Calculations on Li2BiAsF12 (No. 2) (+0.5% uniaxial strain along [001]) with HSE06@PBE yield a theoretical bandgap of 4.9 eV.